Computed values

Within rev-vdW-DF2, CH<sub>3</sub>C(CH)CHC(CH<sub>3</sub>)CH<sub>2</sub>O* → CH<sub>3</sub>C(C)CHC(CH<sub>3</sub>)CH<sub>2</sub>O* + H* on Ru(10-11) is found to have a breaking C-H bond distance at the TS of 1.61 Å, a transition-state imaginary-mode wavenumber with immobile slab atoms, sign dropped of 798 cm⁻¹, a net QTAIM charge on the adsorbate in the transition state of -1.12 e and a ΔE<sub>ZPE</sub>‡ for the forward reaction of -0.10 eV.